Computed values

At the rev-vdW-DF2 level, the reaction CH3C(CH)C(CH2)CH3* + O* → CH3C(C)C(CH2)CH3* + OH* on the Ru(0001) surface (remark: this method missed its lab check) shows an activation barrier from the separately adsorbed reactants of 1.45 eV. At the rev-vdW-DF2 level, the reaction MoO(CH3)Cl3* + H* → MoOCl3* + CH4* on the Mo(111) surface (remark: this method missed its lab check; only an estimate, as no saddle converged; a reactant or product has no intact minimum; further bonds break past the saddle) shows an activation barrier from the separately adsorbed reactants of 0.34 eV.